{"formula": "otherwise H-terminated Ge(001)-(2×1)", "case": "reaction C2H4(g) → C2H4* (addition to dangling bonds; one C atom bonds to each site) at the two atoms of one dimer (bare Ge and bare Ge), 2.56 nm² simulation cell", "xc": "transition-state theory on r2SCAN+rVV10", "remark": "this method missed its lab check on barriers", "log10 of the reaction rate per free site in s⁻¹ from the gas at 1 Torr and 300 °C": 4.7, "log10 of the reaction rate per free site in s⁻¹ from the gas at 1 Torr and 400 °C": 4.3, "log10 of the reaction rate per free site in s⁻¹ from the gas at 1 Torr and 500 °C": 4.0, "log10 of the rate constant in s⁻¹ from the adsorbed state at 300 °C": 9.9, "log10 of the rate constant in s⁻¹ from the adsorbed state at 400 °C": 10.3, "log10 of the rate constant in s⁻¹ from the adsorbed state at 500 °C": 10.5}